According to HSE06, Rb2MgIBr3 in Immm has a longest distance from I to its first shell of neighbours of 2.894 Å.